Calculations on a (0001) film of Hf2Se (about 12 Å thick) with DFT (PBEsol) yield a density of electronic states g(E) within roughly 0.2 eV on either side of the Fermi level of 1.228 states/eV per atom.
Calculations on HgSnBi2 (#166) with rev-vdW-DF2 yield a softest optical mode frequency at q = 0 (negative if unstable) of 48.04 cm⁻¹.